{"formula": "Sc4Co3Ga16 intermetallic", "sg": "P4/mmm, No. 123", "xc": "DFT-r2SCAN", "Sc 3d orbital occupancy per atom": 2.0, "Sc 3d-band center vs. E_F (occupied states) [eV]": -2.33, "Co 3d orbital occupancy per atom": 8.0, "Co 3d-band center vs. E_F (occupied states) [eV]": -1.81, "Ga 4s orbital occupancy per atom": 1.1, "Ga 4s-band center vs. E_F (occupied states) [eV]": -6.74}